Simulation summary

Task: estimate the r2SCAN+rVV10 result for the etch step (*Si)2(*SiH)SiH + H2O2(g) → (*Si)2(*SiH)Si(OH) + H2O(g) (H2O2 replacing H) on Si(100)-(2×1) surface with every surface dimer terminated by one H per atom (1.18 nm² cell).
Answer: zero-point contribution to the reaction energy with reactants and products both at infinite separation 0.02 eV

Task: estimate the r2SCAN+rVV10 result for the etch step (*Ge)(*Si)SiCl2 → the surface without it + SiCl2(g) (SiCl2 leaving; once the site has reacted with 1 Cl2) on Si0.5Ge0.5(100)-(2×1) slab with every dimer atom bonded to a single Cl (1.22 nm² cell) (remark: includes the strain of a crowded layer; one random arrangement of the alloy).
Answer: zero-point contribution to ΔE_rxn to the separated products -0.09 eV